According to r²SCAN+rVV10, C4H12BrP [No. 186] has a B/G of 5.51, a longitudinal sound velocity v_L of 2.63 km/s, a shear-wave speed c_s of 1.00 km/s, a v_m of 1.14 km/s, a Debye temperature T_D of 151 K and a minimum lattice thermal conductivity κ_min of 0.51 W m⁻¹ K⁻¹.